Calculated properties

Crystal, Symmetry, Theory, Result
AcOsSi, P4/nmm, DFT-r2SCAN, volume per atom 23.8 Å³/atom
Na2CdSiO4, "Pc, no. 7", DFT-r2SCAN, stabilisation energy of the self-trapped hole relative to the delocalised hole 0.66 eV; self-trapped hole (STH) level above Ev 1.77 eV